Computed values

Calculations on Sn2Al3PtCa3 (P-62m, No. 189) with r²SCAN+SOC yield a density of electronic states g(E) within roughly 0.2 eV on either side of the Fermi level of 0.371 states/eV per atom.
Calculations on the (11-20) face of Cu2NiBa (R3m, No. 160) (6.3 Å thick) with r²SCAN yield a density of electronic states g(E) within roughly 0.2 eV on either side of the Fermi level of 0.560 states/eV per atom.